Calculations on Ca on Si's site in Ti5Si3 (P63/mcm) (rich limits set by the pure elements or spontaneous vacancies, ignoring other compounds) with PBEsol on r2SCAN geometries (remark: not checked against measurements) yield a solution energy of Ca under Ti-rich conditions, relative to bulk Ca of 3.83 eV and a solution energy of Ca under Si-rich conditions, relative to bulk Ca of 6.06 eV.

With optB88-vdW//rev-vdW-DF2, we obtain for OH* scission (→ H* + O*) on HfSi(210), Si-terminated, with lattice parameters b < c < a (remark: the same calculation in rev-vdW-DF2 missed its lab check) a transition-state energy relative to the adsorbed reactant of 1.18 eV.

Calculations on B on Ga's site at the As core of the Lomer edge dislocation in GaAs (F-43m) (Burgers vector 1/2⟨110⟩, line along ⟨110⟩, glide plane (001), core structure: 5/7 ring, one defect per 16.0 Å of line) with dielectric-dependent r2SCAN hybrid on r2SCAN geometries (remark: the same calculation in r2SCAN missed its lab check in Si; the crystal between the cell's cores is strongly sheared) yield a binding energy to the dislocation in charge state 0 (positive = attractive) of 1.00 eV.

Calculations on silicon dioxide (P4₂/mnm, no. 136) (rutile-type structure, in tension along [110], other stresses relaxed) with HSE06 on r2SCAN geometries (remark: the same calculation in r2SCAN missed its lab check; in r2SCAN an instability sets in before the peak) yield an ideal tensile strength estimated at the r2SCAN peak strain of 35.1 GPa.

With BEEF-vdW on rev-vdW-DF2 geometries, we obtain for an ordered monolayer of the alcohol C8H18O (R-OH → RO* + ½ H2, R = octyl) on clean Cu(100) (3.94 molecules per nm², 1 per cell) (remark: not checked against measurements) a per-molecule reaction energy ΔEr (from the uncoated surface and gaseous reactant, ΔEr < 0 favorable) of -0.67 eV and a surface work function prior to functionalisation of 4.73 eV.

Calculations on a vacuum-separated Hf₀.₅Zr₀.₅O₂ (011) slab containing 8 cation planes and constructed from the non-centrosymmetric orthorhombic structure (space group Pca2_1) (polar axis c, Hf and Zr in alternate planes, with 3 × (O replaced by 2 F) on each face per 37 Å² cell) with r2SCAN+rVV10 (remark: not checked against measurements) yield a distance between cation planes 7 and 8, counting from the positively polarised side of 1.693 Å.

With ωB97X-D3(BJ), we obtain for gaseous MgCp(tBu)⁻ (doublet, anion of: (tert-butyl)(cyclopentadienyl)magnesium) (remark: the ion is at best metastable) an E_ZPE of 5.513 eV.

Calculations on the reaction Ru(EtCp)2* → Ru(EtCp)* + (EtCp)* on Ru(10-15) precovered with 11.8 H per nm² (1.69 nm² cell) with RPBE//rev-vdW-DF2 (remark: an adsorbate's ring lies on the surface, and has nearly left its metal; an adsorbed state may be short-lived; the reactant is unbound in this method, so this means little) yield a transition-state energy relative to the adsorbed reactant of 0.53 eV.